Calculated properties

Crystal	Symmetry	Case	Method	Energy relative to the unstrained structure [meV atom⁻¹]	Mean in-plane stress σ∥ (positive = tensile) [GPa]
rutile TiO2	P42/mnm	+3% biaxial strain in the (100) plane, other dimensions held	PBE	28.99	13.67